Calculated properties

compound	symmetry	theory	remark	result
monoclinic Hf<sub>8</sub>C<sub>3</sub>N<sub>4</sub>	C2/m	DFT (r2SCAN)	-	E<sub>form</sub> -1.53 eV per atom
Ti2TaC3	Pnma	DFT (r2SCAN)	100% if the elements aren't told apart	fractional area of the dominant set of symmetry-equivalent faces on the Wulff polyhedron 67 %